{"formula": "glassy silver-germanium-silicon-tellurium (20 at.% Ag, 9 at.% Ge, 22 at.% Si and 49 at.% Te)", "xc": "r2SCAN+rVV10", "remark": "a learned potential made the glass", "density [g/cc]": 5.651, "elastic modulus [GPa]": 33.5, "CN_avg": 3.82, "average bond length [angstrom]": 2.711, "per-atom formation energy [eV per atom]": 0.0451}